DFT results

Formula; Symmetry; Case; Functional; Remark; Ionization potential [eV]
tungsten(IV) telluride; -; two-dimensional crystal; GGA-PBEsol; -; 4.75
dreyerite (bismuth vanadium tetraoxide); -; (100)-oriented surface, film thickness 3.7 Å; r2SCAN+D3(BJ)-ATM; -; 7.72
SbSeCl; P6₃mc, no. 186; two-dimensional crystal, 2-layer stack; r2SCAN+D3(BJ); doubtful; 6.84
Cs₂NaScH₆(110) surface; Fm3̄m, no. 225; film thickness 9.4 Å; WC; -; 4.81
K₂LiInAs₂(010) surface; Cmce, no. 64; film thickness 7.8 Å; TM; -; 1.98
In₃P₂As(100) surface; C2, no. 5; film thickness 6.3 Å; GGA-PBEsol; -; 5.12
lithium antimony hexafluoride(101̄0) surface; R3̄, no. 148; film thickness 4.5 Å; r2SCAN+D3(BJ)-ATM+SOC; -; 7.69
Lu₂ZrO₅(110) surface; Cmcm, no. 63; film thickness 7.6 Å; r²SCAN; -; 5.80
MgZn₃S₃Se(112̄0) surface; P3m1, no. 156; film thickness 7.8 Å; MS1; -; 6.18
WMoTe4; Cmm2; sheet, 1 layer; MS1; -; 4.88
WMoS₃Se; Pmc2₁, no. 26; two-dimensional crystal, 3-layer stack; rVV10; doubtful; 5.78
TlCrOsO₆(112̄0) surface; P312, no. 149; film thickness 7.6 Å; HSE; -; 6.88